First-principles data

compound; theory; remark; result
reaction Cu(Cp)* → Cu* + (Cp)* on Al-terminated θ-CuAl2(001); rev-vdW-DF2; "this method missed its lab check; the saddle has no imaginary mode on a rigid slab; the surface itself rearranges"; energy barrier for the surface reaction from the adsorbed initial state 0.39 eV
decomposition of adsorbed HCOOH to adsorbed HCO and adsorbed OH on the W(110) surface; RPBE//rev-vdW-DF2; -; "energy barrier for the surface reaction from the adsorbed initial state 0.20 eV; transition-state energy relative to the gas-phase reactant -0.58 eV"
the reaction Ta(CH3)2Cl* → Ta(CH3)2* + Cl* on Si-terminated TaSi2(10-12); RPBE//rev-vdW-DF2; the surface itself rearranges; energy barrier for the surface reaction from the adsorbed initial state 0.55 eV
the reaction AlH(N(CH3)3)* → AlH* + N(CH3)3* on Co(0001); rev-vdW-DF2; this method missed its lab check; energy barrier for the surface reaction from the adsorbed initial state 0.84 eV